DFT results

ScPtSi (Pnma, No. 62) by r²SCAN => mass per unit volume 8.96 g cm⁻³, signed distance to the hull of all other phases (positive above) -56 meV/atom, E_coh 6.06 eV atom⁻¹, DOS at the Fermi level 0.37 per eV per atom
Zr6FeTe2 (P-62m) by r²SCAN => mass per unit volume 7.41 g cm⁻³, signed distance to the hull of all other phases (positive above) -4 meV/atom, E_coh 5.36 eV atom⁻¹
BiCoAsO6 (P312, No. 149) by r2SCAN+U => mass per unit volume 7.02 g cm⁻³, signed distance to the hull of all other phases (positive above) 56 meV/atom
Ra(N3)2 (C2/m) by r²SCAN => mass per unit volume 4.04 g cm⁻³, signed distance to the hull of all other phases (positive above) 69 meV/atom, E_coh 4.48 eV atom⁻¹
MnF4 (Pmmn) by r2SCAN+U => mass per unit volume 3.72 g cm⁻³, signed distance to the hull of all other phases (positive above) 7 meV/atom
VRu2Pd (P63/mmc, No. 194) by r²SCAN => mass per unit volume 10.69 g cm⁻³, E_coh 5.34 eV atom⁻¹, DOS at the Fermi level 1.18 per eV per atom
MnGa4N5 (I-4) by GGA-PBE => mass per unit volume 5.68 g cm⁻³, signed distance to the hull of all other phases (positive above) 138 meV/atom, E_coh 4.36 eV atom⁻¹, DOS at the Fermi level 0.27 per eV per atom
Ba2SeCl3 (I4/mmm) by r²SCAN => mass per unit volume 3.86 g cm⁻³, signed distance to the hull of all other phases (positive above) 78 meV/atom, E_coh 4.29 eV atom⁻¹
Fe4(OH)3Cl5 (P1, No. 1) by r²SCAN => mass per unit volume 3.24 g cm⁻³, signed distance to the hull of all other phases (positive above) 37 meV/atom, E_coh 3.84 eV atom⁻¹
scheelite-type BaMoO4 (I41/a) by GGA-PBE => mass per unit volume 4.77 g cm⁻³, signed distance to the hull of all other phases (positive above) -149 meV/atom, E_coh 6.03 eV atom⁻¹; vs experiment: density 4.975 g/cm³ (scheelite)
VCl3 (Fddd, No. 70) by r2SCAN+rVV10 => mass per unit volume 2.88 g cm⁻³, E_coh 3.91 eV atom⁻¹; vs experiment: VCl3 (R-3): density 2.82 g/cm³ (293 K, pyknometry), cohesive energy 3.76 eV per atom (heats of formation)
AsCl7 (P21/m) by r2SCAN+rVV10 => mass per unit volume 2.09 g cm⁻³, signed distance to the hull of all other phases (positive above) 51 meV/atom, E_coh 2.04 eV atom⁻¹
Ca2BrCl3 (Pn-3m) by r2SCAN+rVV10 => mass per unit volume 2.84 g cm⁻³, signed distance to the hull of all other phases (positive above) 65 meV/atom, E_coh 4.26 eV atom⁻¹
Lu2In (Pnma, No. 62) by r²SCAN => mass per unit volume 9.79 g cm⁻³, signed distance to the hull of all other phases (positive above) 6 meV/atom, E_coh 4.09 eV atom⁻¹, DOS at the Fermi level 0.86 per eV per atom
NaMnGa2O5 (C2/m, No. 12) by r2SCAN+U => mass per unit volume 4.97 g cm⁻³, signed distance to the hull of all other phases (positive above) 20 meV/atom
RbScO2 (P63/mmc, No. 194), no spin by r²SCAN => mass per unit volume 4.61 g cm⁻³, E_coh 5.55 eV atom⁻¹